Simulation summary

| Crystal | Case | Functional | Remark | Result |
|---|---|---|---|---|
| amorphous InGaZnO4 (cooled at 270 K/ps) | Ga atom (bonded to 4 O; to 5 O without the defect; 3.21 Å from the defect) at interstitial H (charge -1; as a hydroxyl; nearest metals Ga at 2.6 Å, Zn at 2.6 Å, Ga at 2.7 Å, Zn at 2.7 Å and In at 3.0 Å) | r2SCAN | such values missed their lab check; a learned potential made the glass; it may ionize in a larger cell; metals trap two of the electrons, and in HSE06 such forms are almost never as stable as charge +1; includes a lasting rearrangement of the glass | ⁷¹Ga quadrupolar coupling constant C_Q 24.0 MHz; quadrupolar asymmetry parameter ηQ 0.71 |
| amorphous Ga2O3 | Ga atom (bonded to 4 O at 1.80 to 1.91 Å), defect-free, quenched sample 2 | r2SCAN with semicore states | such values missed their lab check; a learned potential made the glass | ⁷¹Ga quadrupolar coupling constant C_Q -28.7 MHz |
| amorphous mixed oxide of indium, gallium and zinc in the atomic proportions 1:3:6 | Ga atom (bonded to 4 O; 2.91 Å from the defect) at an O vacancy holding two H (charge +2; as one H on metal and a hydroxyl; the missing O was bonded to 1 In, 1 Ga and 2 Zn; nearest metals Ga at 1.9 Å, Zn at 2.0 Å, Zn at 2.2 Å, In at 3.1 Å and Ga at 3.5 Å) | HSE06 on r2SCAN geometries | such values missed their lab check; a learned potential made the glass | ⁷¹Ga quadrupolar coupling constant C_Q -18.6 MHz |
| a-InGaO (In:Ga = 2:1) | Ga atom (bonded to 4 O; 3.48 Å from the defect) at an O vacancy (charge +2; the missing O was bonded to 1 In and 2 Ga; nearest metals Ga at 2.3 Å, Ga at 2.4 Å, In at 2.4 Å, Ga at 3.1 Å and Ga at 3.1 Å) | LAK on r2SCAN geometries | such values missed their lab check; a learned potential made the glass; the structure isn't a minimum in HSE06; includes a lasting rearrangement of the glass | ⁷¹Ga quadrupolar coupling constant C_Q 18.5 MHz |
| a-InGaO (In:Ga = 1:2) | Ga atom (bonded to 4 O; 3.68 Å from the defect) at an O vacancy (charge 0; the missing O was bonded to 2 In and 2 Ga; nearest metals Ga at 1.5 Å, In at 1.9 Å, In at 2.3 Å, Ga at 2.5 Å and Ga at 3.4 Å) | HSE06 on r2SCAN geometries | such values missed their lab check; a learned potential made the glass | ⁷¹Ga quadrupolar coupling constant C_Q 18.5 MHz |
| amorphous mixed oxide of indium, gallium and zinc in the atomic proportions 1:1:2 | Ga atom (with a share of the trapped electrons; neighbours O at 1.87, 1.90 and 1.93 Å; nearest metal Zn at 2.53 Å; 1.55 Å from the defect) at an O vacancy (charge 0; the missing O was bonded to 1 Ga and 2 Zn; nearest metals Ga at 1.5 Å, Zn at 1.6 Å, Zn at 1.7 Å, Zn at 3.2 Å and Ga at 3.3 Å) | HSE06 on r2SCAN geometries | such values missed their lab check; a learned potential made the glass | ⁷¹Ga quadrupolar coupling constant C_Q -7.3 MHz; quadrupolar asymmetry parameter ηQ 0.41 |
| amorphous In-Ga-Zn oxide (In:Ga:Zn = 1:3:2) | Ga atom (bonded to 4 O; 1.90 Å from the defect) at an O vacancy (charge +2; the missing O was bonded to 3 Ga; nearest metals Ga at 1.7 Å, Ga at 1.9 Å, Zn at 3.1 Å, Zn at 3.3 Å and Ga at 3.4 Å) | LAK on r2SCAN geometries | such values missed their lab check; a learned potential made the glass; includes a lasting rearrangement of the glass | ⁷¹Ga quadrupolar coupling constant C_Q 15.9 MHz |
| amorphous mixed oxide of indium, gallium and zinc in the atomic proportions 2:1:1 | Ga atom (bonded to 4 O; 3.51 Å from the defect) at interstitial H (charge +1; as a hydroxyl; nearest metals Zn at 2.5 Å, In at 2.7 Å, In at 2.8 Å, In at 3.2 Å and In at 3.2 Å) | HSE06 on r2SCAN geometries | such values missed their lab check; a learned potential made the glass | ⁷¹Ga quadrupolar coupling constant C_Q 12.2 MHz |
| a-InGaO (In:Ga = 1:5) | Ga atom (bonded to 6 O; 3.74 Å from the defect) at interstitial H (charge -1; as H on metal; nearest metals Ga at 1.7 Å, In at 2.0 Å, Ga at 3.1 Å, Ga at 3.2 Å and Ga at 3.2 Å) | LAK on r2SCAN geometries | such values missed their lab check; a learned potential made the glass; usually not the lowest form at this charge; includes a lasting rearrangement of the glass | ⁷¹Ga quadrupolar coupling constant C_Q -8.2 MHz |
| amorphous In-Ga-Zn oxide (In:Ga:Zn = 2:2:1) | Ga atom (bonded to 4 O at 1.80 to 1.90 Å), defect-free, quenched sample 3 | HSE06 on r2SCAN geometries | such values missed their lab check; a learned potential made the glass | ⁷¹Ga quadrupolar coupling constant C_Q -22.2 MHz |
| a-InGaO (In:Ga = 3:1) | Ga atom (bonded to 5 O at 1.82 to 2.06 Å), defect-free, melt-quenched sample 2 | HSE06 on r2SCAN geometries | such values missed their lab check; a learned potential made the glass | ⁷¹Ga quadrupolar coupling constant C_Q -18.1 MHz |
| amorphous In-Ga-Zn oxide (In:Ga:Zn = 2:3:1) | Ga atom (with a share of the trapped electrons; neighbours O at 1.82, 1.91 and 1.92 Å; nearest metal In at 2.69 Å; 1.37 Å from the defect) at an O vacancy (charge 0; the missing O was bonded to 1 In, 1 Ga and 1 Zn; nearest metals Ga at 1.4 Å, Zn at 2.0 Å, In at 2.0 Å, In at 3.3 Å and Zn at 3.4 Å) | r2SCAN | such values missed their lab check; a learned potential made the glass | ⁷¹Ga quadrupolar coupling constant C_Q 26.4 MHz; quadrupolar asymmetry parameter ηQ 0.49 |